DFT results

LuCu<sub>2</sub>Si<sub>2</sub>(100) surface [I4/mmm], 7.7 Å slab by HSEsol+SOC (remark: doubtful) => DOS within ~0.2 eV of E<sub>F</sub> 0.327 states/eV per atom
Sc<sub>3</sub>GeS<sub>2</sub>(11-20) surface [P-3m1], 7.4 Å slab by r²SCAN+SOC => DOS within ~0.2 eV of E<sub>F</sub> 0.477 states/eV per atom
Pt<sub>4</sub>Cu(110) surface [I4/m], 12.9 Å slab by LDA => DOS within ~0.2 eV of E<sub>F</sub> 1.439 states/eV per atom
In<sub>2</sub>AuCoSb<sub>2</sub>, slab model of the (11-20) surface, with a thickness of about 9 Å, orientation given in the ordered crystal's own axes by PBEsol => DOS within ~0.2 eV of E<sub>F</sub> 0.584 states/eV per atom